DFT results

Task: estimate the LAK on r2SCAN geometries result for an O atom (bonded to 3 In and 1 Ga; 2.61 Å from the defect) at interstitial H (charge -1; as a hydroxyl; nearest metals In at 2.5 Å, Zn at 2.6 Å, In at 2.6 Å, Ga at 2.8 Å and Zn at 2.8 Å) in amorphous InGaZnO4 generated with a cooling rate of 3 K/ps (remark: such values missed their lab check; a learned potential made the glass; it may ionize in a larger cell; metals trap two of the electrons, and in HSE06 such forms are almost never as stable as charge +1).
Answer: ¹⁷O C_Q -1.68 MHz